Simulation summary

- cassiterite (stannic oxide), nearest-neighbor In_Sn–Hᵢ pair, charge +1, spin 1/2, about C1 symmetry, nucleus: H with 1 O at 0.98 Å, part of the defect, 3.47 Å from the atom with the most spin: DD-PBE0 on HSE06 geometries isotropic ¹H HFCC a_iso 0.04 MHz, ¹H anisotropic hyperfine constant b (A∥ = a + 2b) 1.64 MHz, spin-up minus spin-down electron count in the atom's Voronoi cell 0.000 electrons
- hexagonal La2O3 (P-3m1), N on O's site next to Si on La's site, in its lowest form at each charge: DFT-HSE06 (remark: not checked against measurements) P_min (q = 0), lowest principal value of the elastic dipole tensor P_ij (P > 0 for expansion) -8.9 eV, P_2 (q = 0), elastic dipole tensor eigenvalue with P_1 ≤ P_2 ≤ P_3 (positive for expansion) -8.0 eV, maximum eigenvalue of the elastic dipole tensor P_ij for q = 0 (positive = expansive) 3.5 eV
- h-boron nitride, nearest-neighbor O_N–Si_B pair, at the measured lattice, charge +1, spin 1/2, about Cs symmetry, nucleus: B with 3 N at 1.44 to 1.45 Å, 3.21 Å from the atom with the most spin, mean of 2 alike: DD-PBE0 on HSE06 geometries isotropic hyperfine parameter a for ¹¹B -1.73 MHz, ¹¹B anisotropic hyperfine constant b (A∥ = a + 2b) 1.08 MHz, ¹¹B nuclear quadrupole coupling eQV_zz/h 3.72 MHz, spin-up minus spin-down electron count in the atom's Voronoi cell 0.006 electrons
- amorphous Ga-Zn-O with Ga:Zn = 2:1, Zn atom (neighbours O at 1.93, 1.97 and 2.05 Å; H at 1.63 Å; nearest metal Ga at 2.71 Å; 1.63 Å from the defect) at interstitial H (charge -1; as H on metal; nearest metals Zn at 1.6 Å, Ga at 1.9 Å, Ga at 2.9 Å, Ga at 2.9 Å and Ga at 3.0 Å): LAK ΔSCF on r²SCAN geometries (remark: not checked against measurements; a learned potential made the glass; usually not the lowest form at this charge; without the cell's charged background, about 0.2 eV higher per unit of positive charge) Zn 2p BE shift vs. mean Zn BE of the defect-free film -0.32 eV
- W substituting for Ti at the coincidence interface of C54 TiSi₂(001) with Ta-terminated WC-type TaN(0001), area per solute 1.38 nm², commensurate at 7:19 surface cells, twist angle of 4.2°, in-plane strains of -1.2% and -1.8% in TaN, lattice axes labelled a < b < c: DFT-r2SCAN (remark: this method missed its lab check; an idealized interface, with no sites tried inside the TaN; the host has moments that may be an artifact; the conductor would break within itself first) ΔW_sep per solute atom (Rice-Wang), solute on the TiSi₂ fracture surface, negative for embrittlement 0.22 eV, W_sep(segregated) − W_sep(clean) per unit area, solute on the TiSi₂ fracture surface 0.03 J/m2
- F/a-Al₂O₃ at 7.2 F atoms nm⁻², C atom (bonded to H, 2 C and Mg; C-C 1.42 Å, C-Mg 2.36 Å; one of 5 alike) of intact adsorbed MgCp2, adsorbed at a surface density of 0.90 × 10¹⁴ per cm²: r²SCAN on r²SCAN+rVV10 geometries (remark: one small patch, and a learned potential made the glass; the surface is metastable, as it has a lower form; partly dissociated, with a bond stretched by over 18%; a bond of the surface opens) ground-state partial charge on C from Bader analysis -0.16 e, C Bader charge (core-hole state, incl. hole charge) -1.27 e, screening electrons gained by the adsorbate with the core hole (Bader count, which overstates charge transfer) 0.07, initial-state ΔBE(C 1s) range across like atoms (max − min) 0.09 eV
- F⁻-assisted Si–Ge bond oxidation by H₂O₂ in water for the Si(OH)₃-GeH₃ cluster model of SiGe, extra explicit H2O: 3, etchant: 1 M and preassociated, oxidation: multistep: ωB97M-V/SMD//B3LYP-D4 (remark: this method missed its lab check) ΔG of the reactant complex vs. separated reactants (25 °C) 3.1 kJ/mol, free energy of the Si–F bond-forming transition state TS1 relative to the isolated reactants at 25 °C 26.2 kJ/mol, Gibbs energy change from the separated reactants to the first intermediate (adduct) at 25 °C 16.1 kJ/mol, ΔG(isolated reactants → transition state 2) for cleavage of the Si–Ge bond at 25 °C 27.4 kJ/mol, ΔG(separated reactants → Int2) at 25 °C, with the bond cleaved and a new substituent on the central atom -4.2 kJ/mol, Gibbs energy of the third transition state relative to the separated reactants (Ge-O forms, O-O breaks and H transfer, 25 °C) 45.0 kJ/mol
- chd* → cyclo[CH₂CHCHCHCHCH]* + H* on Ru(0001) at a CH₂CHCH₂ precoverage of 2.9 nm⁻², 1.02 nm² cell, chd: 1,3-cyclohexadiene: optB88-vdW//rev-vdW-DF2 (remark: the same calculation in rev-vdW-DF2 missed its lab check on clean surfaces' barriers) activation energy (E_a) relative to the adsorbed reactant state 0.29 eV, coverage-induced shift of the transition-state energy from its clean-surface value, both relative to the gas phase 0.92 eV
- short-circuited Pd(111)/ZrO₂(001)/Pd(111) capacitor with a polar Pca2_1 film, 8-cation-layer monodomain film, abrupt interfaces, face-centered cubic palladium strained to match, cubic fluorite as the polarization reference: RPBE on r²SCAN+rVV10 geometries (remark: the same calculation in HSE06 missed its lab check; the electrode is strained by up to 5.9%) Φ_n (P pointing away from the interface) 1.92 eV, Schottky barrier for electrons Φ_Bn (P toward the contact) 2.56 eV, Φ_p (P pointing away from the interface) 2.01 eV, depth of the valence-band maximum below the electrode Fermi level (P toward the interface) 1.37 eV
- wurtzite gallium(III) nitride (P6₃mc, no. 186), nearest-neighbor In_Ga–Fᵢ pair, charge 0, spin 1/2, about C1 symmetry, nucleus: Ga with 4 N at 1.90 to 1.93 Å, 1.9 Å from the atom with the most spin: DFT-HSE06 (remark: this charge is never the stable one; the isotropic part lacks core polarization) gallium-69 hyperfine parameter along the principal axis of weakest coupling -103 MHz, intermediate-magnitude principal value of the ⁶⁹Ga hyperfine tensor -107 MHz, principal value of A(⁶⁹Ga) with the greatest magnitude -110 MHz
- subsurface O_i at the Si-terminated hexagonal MoSi₂(101̄1) surface, weakest-bound O at 5.6 atoms/nm² (4/cell), most stable subsurface site at depth ≤ 2.15 Å, others still adsorbed: rev-vdW-DF2 greatest distance moved by a host atom under the combined influence of the cell's O atoms 1.11 Å, E_strain of the host lattice (whole cell, due to all O atoms) 2.54 eV
- NH₂- and NH-containing a-Si₃N₄ in a rearranged atomic configuration, one impact of a neutral 25 eV Cl atom, normally incident, aimed 1.12 Å from N at depth 4.2 Å and 0.41 Å from Si at depth 5.2 Å, substrate temperature 0 K, depths relative to the highest substrate atom, negative above it: r²SCAN molecular dynamics (remark: one trajectory, not a mean; a learned potential made the glass) ΔE_pot(t = 524.3 fs) 4.32 eV
- Co(0001) surface, no adsorbates or surface termination groups, reaction TiCl2* → TiCl* + Cl* (further dissociation; following TiCl4 → TiCl3* + Cl* and then TiCl3* → TiCl2* + Cl*; the grafted Ti is bonded to four Co of the surface), slab model with a 0.84 nm² lateral cell: transition-state theory on RPBE//r²SCAN+rVV10 (remark: not checked against measurements) log k (base 10, s⁻¹), 100 °C 6.4, log k (base 10, s⁻¹), 200 °C 7.7, log k (base 10, s⁻¹), 300 °C 8.6, log k (base 10, s⁻¹), 400 °C 9.2
- amorphous In-Ga-Zn-O (In:Ga:Zn = 2:1:3), O atom (bonded to 2 In, 1 Ga and 1 Zn; 2.53 Å from the defect) at interstitial H (charge -1; as a hydroxyl; nearest metals Ga at 2.3 Å, In at 2.7 Å, Zn at 2.7 Å, In at 2.9 Å and In at 3.0 Å): DFT-r2SCAN (remark: such values missed their lab check; a learned potential made the glass; the structure isn't a minimum in HSE06; it may ionize in a larger cell; metals trap two of the electrons, and in HSE06 such forms are almost never as stable as charge +1) ¹⁷O NMR quadrupolar coupling parameter C_Q 2.57 MHz, quadrupolar asymmetry 0.81
- dissociation of adsorbed (CH₃)₂NNH₂ into adsorbed CH₃N(CH₂)NH₂ and H on N(CH₃)₂-precovered Mo(110) (4.5 N(CH₃)₂ per nm²), slab area 1.12 × 10⁻¹⁴ cm² per cell: optB88-vdW//rev-vdW-DF2 (remark: the same calculation in rev-vdW-DF2 missed its lab check on clean surfaces' barriers; the layer rearranges into a higher form than its reference, and a lower one may exist; the barrier may be too high, as the path starts above the reactants' lowest state) activation energy (E_a) relative to the adsorbed reactant state 0.99 eV
- a shorted capacitor of wurtzite Al0.67Sc0.33N (0001) between Pt(111) electrodes, 8 cation planes thick, ordered alloy with zigzag chains of the rarer cation, fcc Pt strained to fit the film, abrupt single-domain model, with Hf in place of all the outermost cations at its top interface, polarized toward the top interface: RPBE on r²SCAN+rVV10 geometries (remark: the same calculation in HSE06 missed its lab check) Φ_n (P pointing away from the interface) 1.39 eV, Schottky barrier for electrons Φ_Bn (P toward the contact) 0.83 eV, Φ_p (P pointing away from the interface) 1.30 eV, depth of the valence-band maximum below the electrode Fermi level (P toward the interface) 1.86 eV
- Si substituted at the W position in non-crystalline Ta₄₀W₃₅Si₂₅, unweighted average over sites: DFT-r2SCAN (remark: a learned potential made the glass) Bader effective charge of Si, positive for electron loss -0.64 e, Bader region volume of the Si atom 15.5 Å³, local moment on the Si atom 0 μB, d_min(Si–X), X = any neighbouring atom 2.44 Å
- hydroxylated (1̄11) surface of monoclinic HfO₂ with 2.3 terminal OH/nm² and 2.3 bridging OH/nm², band of the bend of OH bonded to two Hf (the 2nd highest in wavenumber of 3 such; one mode per cell) at the reacting site before the step O-H* + O-HfCl3* → (O)2HfCl2* + HCl (earlier: HfCl4 binds at O-H and loses Cl as HCl), computational cell 1.3 nm² in area: r²SCAN+rVV10 (remark: such values missed their lab check in r2SCAN+rVV10) harmonic frequency 933 cm^-1, harmonic frequency with H replaced by D 672 cm^-1
- 4H-silicon carbide, point defect Na_C, 4H, h-site C, charge +2, 1 unpaired electron, Na relaxed away from the site, interstitial-plus-vacancy-like: DFT-r2SCAN Na–C distance (3rd to 4th nearest C among the neighbors of Na and of its initial site) 2.42 Å, Na–C stretching force constant for the 3rd to 4th nearest C among the neighbors of Na and of its initial site 1.5 eV/Å², interatomic distance between Na and the 4th nearest of the silicon atoms neighboring it or its starting position 3.04 Å, k_stretch(Na–Si) for the 4th closest Si to Na among those adjacent to it or to its initial site 1.1 eV/Å²
- (101) surface of α-cristobalite SiO₂ with 4.9 Q³ silanols/nm², band of the antisymmetric C-H stretch of CH2 bonded to C and Zn (one mode per cell) at the reacting site after the step O-SiMe3* + ZnEt2 → O-ZnEt* + SiMe3Et (earlier: SiMe3(NMe2) binds at O-H and loses NMe2 as HNMe2), computational cell 1.6 nm² in area: DFT-PBEsol (remark: such values missed their lab check in r2SCAN+rVV10; the product may have lower forms) harmonic frequency 2965 cm^-1
- ZnTe (F-43m), interstitial Pd: r²SCAN+rVV10 with HSE06 band edges (remark: a lower state may be missing; spin-orbit coupling matters here, and is left out; less sure for a partly filled d or f shell) ε(0/+1) − E_v 0.19 eV, E_c − ε(0/+1) 2.13 eV
- ZrCl₄ on an AlN(0001) slab with OH on three out of four top Al atoms and H₂O on the others, molecular adsorption, coverage 1.00 nm⁻²: r²SCAN+rVV10 (remark: partly dissociated, with a bond stretched by over 18%; the slab has an unscreened polarization field; the surface is metastable, as it has a lower form; a bond of the surface opens) closest bonding distance of adsorbate Zr to surface O 2.15 Å, shortest O-H···Cl hydrogen bond length, from surface H to acceptor Cl 1.91 Å, largest-magnitude change in Zr-Cl bond length on adsorption (signed) 0.421 Å
- bare NiAl(110), ordered monolayer of the amine C8H19N (R-NH2 → RNH2*, R = octyl): r²SCAN+rVV10 on rev-vdW-DF2 geometries (remark: this kind of calculation missed its lab check) packing density with the lower energy per molecule (3.46 vs. 4.33) 3.46 molecules/nm²
- formation of CoH₂(CH₃)(PF₃)₃ from CoH(PF₃)₃ and CH₄ by gas-phase oxidative addition: transition-state theory with Eckart tunneling on r²SCAN-D4//ωB97X-D3(BJ) (remark: the same calculation in ωB97M-V missed its lab check on rates; may be far slower at low pressure) log₁₀ of the second-order rate constant (cm³ molecule⁻¹ s⁻¹) in the infinite-pressure limit at 100 °C -16.5, log₁₀ of the second-order rate constant (cm³ molecule⁻¹ s⁻¹) in the infinite-pressure limit at 200 °C -15.8, log₁₀ of the second-order rate constant (cm³ molecule⁻¹ s⁻¹) in the infinite-pressure limit at 300 °C -15.3, log₁₀ of the second-order rate constant (cm³ molecule⁻¹ s⁻¹) in the infinite-pressure limit at 400 °C -15.0
- gas-phase ligand exchange W((CH3)3CN)2(N(CH3)2)2 + BH3 → WH((CH3)3CN)2(N(CH3)2) + BH2N(CH3)2: transition-state theory with Eckart tunneling on PBE0-D3(BJ)//ωB97X-D3(BJ) (remark: not checked against measurements; in ωB97M-V at 300 °C it's limited by collisions, so only an upper bound; overstated, as the saddle lies below the reactants) log₁₀ of the second-order rate constant (cm³ molecule⁻¹ s⁻¹) in the infinite-pressure limit at 100 °C -9.2, log₁₀ of the second-order rate constant (cm³ molecule⁻¹ s⁻¹) in the infinite-pressure limit at 200 °C -9.2, log₁₀ of the second-order rate constant (cm³ molecule⁻¹ s⁻¹) in the infinite-pressure limit at 300 °C -9.1, log₁₀ of the second-order rate constant (cm³ molecule⁻¹ s⁻¹) in the infinite-pressure limit at 400 °C -9.1
- gas-phase dissociative electron attachment e⁻ + ZrCp(OH)2 → ZrCp(OH) + OH⁻: CCSD(T)//ωB97X-D3(BJ) (remark: not checked against measurements) thermochemical onset at 0 K 3.73 eV
- amorphous In₂O₃, In atom (bonded to 5 O; 3.02 Å from the defect) at an O vacancy (charge +2; the missing O was bonded to 4 In; nearest metals In at 2.1 Å, In at 2.1 Å, In at 2.6 Å, In at 3.0 Å and In at 3.5 Å): DFT-r2SCAN (remark: not checked against measurements; a learned potential made the glass; without the cell's charged background, about 0.2 eV higher per unit of positive charge; with the core hole its sign may differ) initial-state In 1s core-level shift (CLS) from the mean In binding energy in the defect-free film 0.43 eV, defect-induced initial-state shift in the In 1s binding energy of the same atom 0.12 eV
- amorphous SiC:H with a hydrogen content of 42 at.% (simulation cell Si₄₀C₄₄H₆₀), reaction Si-CH3 + HBr → Si-Br + CH4 of one molecule with one Si-CH3 bond, a 1.89-Å bond chosen so that the product is low in energy, with 4 C on the attacked Si and 3 H plus 1 Si on the leaving C at 104°, 109° and 122° to the bond: transition-state theory on r²SCAN+rVV10 (remark: not checked against measurements; the glass is a bond-switching model; may be several orders of magnitude too high; the highest of 2 saddles; a higher saddle may lie on the way; no tunnelling or back reaction) log₁₀ of the elementary-step rate constant in s⁻¹ once the molecule has reached the bond, at 25 °C -20.0, base-10 logarithm of the per-bond reaction rate in s⁻¹ under equilibrium with the gas phase (p = 1 bar, T = 25 °C) -22.9
- oxygen vacancy (V_O) in the vicinity of the HfO₂/Ge(001) interface, 4.6 Å into the amorphous HfO2 from interface 1, the upper (001) face of Ge against HfO2, at a site bonded to 3 Hf, Fermi level at the VBM of Ge, against O2 molecules: DFT-HSE06 (remark: one site in one model; includes a wider rearrangement of the stack; a lower structure may be missing; not checked against measurements) formation energy of the defect with charge q = +2 0.97 eV
- SiH₃CH₃* → SiH₂CH₃* + H* step on PtSi(011) with Si termination, axes b < a < c, and 17.7 Pt per nm² preadsorbed, slab area 1.58 × 10⁻¹⁴ cm² per cell: RPBE//rev-vdW-DF2 (remark: not checked against measurements; an adsorbed state may be short-lived; it may split as it lands) reaction energy with each species adsorbed separately -0.87 eV
- amorphous In-Zn-O with In:Zn = 2:1, In atom (bonded to 6 O; 3.61 Å from the defect) at two interstitial H from a split H2 (charge 0; as one H on metal and a hydroxyl; the metals nearest to either H are Zn at 1.6 Å, Zn at 2.4 Å, In at 2.5 Å, Zn at 2.6 Å and In at 2.7 Å): HSE06 on r²SCAN geometries (remark: such values missed their lab check, which had only other elements; a learned potential made the glass) quadrupole coupling constant C_Q of ¹¹⁵In -203 MHz
- Al(C₂H₅)₂Br(ads) → Al(C₂H₅)Br(ads) + C₂H₅(ads) on Al-terminated ZrAl3-type ZrAl₃(110): rev-vdW-DF2 (remark: this method puts whole depositions too far uphill) reaction energy with each species adsorbed separately -0.07 eV